Computed values

Formula; Symmetry; Theory; Result
triclinic Li5Mn3O8; P1; r²SCAN+U; maximum spin moment within an atomic sphere 3.32 μB
Ba7Ca2Mn3V2O20; R-3m; r²SCAN+U; maximum spin moment within an atomic sphere 2.56 μB
Ca3Fe2Ge7; Cmmm; r2SCAN; maximum spin moment within an atomic sphere 2.13 μB
K3AgMg2F9; C2/m; r2SCAN; maximum spin moment within an atomic sphere 0.59 μB
monoclinic B5Eu2Os3; C2; r2SCAN; "maximum spin moment within an atomic sphere 6.61 μB; ΔE (lowest non-altermagnetic order minus lowest altermagnetic order) -22 meV per magnetic atom"
cubic AlFeIrTa; F-43m; r2SCAN; maximum spin moment within an atomic sphere 1.90 μB
tetragonal Mn2Pt9W; P4/mmm; r2SCAN; maximum spin moment within an atomic sphere 4.17 μB
monoclinic CeN6Np2Sr3; C2/m; r2SCAN; maximum spin moment within an atomic sphere 2.64 μB
orthorhombic AlCo2Mg2; Immm; r2SCAN; maximum spin moment within an atomic sphere 1.33 μB
cubic Co4Si4Sr3; I-43m; r2SCAN; maximum spin moment within an atomic sphere 0.92 μB
orthorhombic CoTaV; Imma; r2SCAN; "maximum spin moment within an atomic sphere 0.74 μB; average spin splitting in the highest 1 eV of occupied states 0.065 eV; avg. spin splitting (CBM to CBM + 1 eV) 0.086 eV; ΔE (lowest non-altermagnetic order minus lowest altermagnetic order) 1.2 meV per magnetic atom"
tetragonal Cr4LaN4; I4/m; r2SCAN; "maximum spin moment within an atomic sphere 2.08 μB; average spin splitting in the highest 1 eV of occupied states 0.113 eV; avg. spin splitting (CBM to CBM + 1 eV) 0.15 eV; maximum current spin polarization 16 %; ΔE (lowest non-altermagnetic order minus lowest altermagnetic order) 35 meV per magnetic atom"
Li3FeIrO5; P-1; r²SCAN+U; maximum spin moment within an atomic sphere 3.90 μB
L11 CuNi; R-3m; r2SCAN; maximum spin moment within an atomic sphere 0.45 μB
triclinic Br2Ni5O12Se4; P-1; r²SCAN+U; maximum spin moment within an atomic sphere 1.69 μB
tetragonal MgNiPt6; P4/mmm; r2SCAN; maximum spin moment within an atomic sphere 1.03 μB
triclinic C12H20Cl8N2Ni3O2; P-1; r²SCAN+rVV10; maximum spin moment within an atomic sphere 1.60 μB
trigonal ordered Cs1.5Rb0.5MnCl4; P-3m1; r²SCAN+U+rVV10; maximum spin moment within an atomic sphere 4.28 μB
orthorhombic AsSc2Zr; Cmcm; r2SCAN; maximum spin moment within an atomic sphere 0.28 μB
tetragonal B2C2Gd; P4/mbm; r2SCAN; "maximum spin moment within an atomic sphere 7.00 μB; average spin splitting in the highest 1 eV of occupied states 0.005 eV; avg. spin splitting (CBM to CBM + 1 eV) 0.018 eV; maximum current spin polarization 0.0 %; ΔE (lowest non-altermagnetic order minus lowest altermagnetic order) 2.6 meV per magnetic atom"
cubic CoMgPtSc; F-43m; r2SCAN; maximum spin moment within an atomic sphere 1.48 μB
monoclinic titanium(III) oxide (Ti2O3); Cc; r²SCAN+U; "maximum spin moment within an atomic sphere 0.67 μB; average spin splitting in the highest 1 eV of occupied states 0.041 eV; avg. spin splitting (CBM to CBM + 1 eV) 0.040 eV"
monoclinic Ge2Se6Tl3U; C2/m; r²SCAN+rVV10; maximum spin moment within an atomic sphere 1.38 μB
orthorhombic HfMnSi; Pnma; r2SCAN; "maximum spin moment within an atomic sphere 3.05 μB; ΔE (lowest non-altermagnetic order minus lowest altermagnetic order) -33 meV per magnetic atom"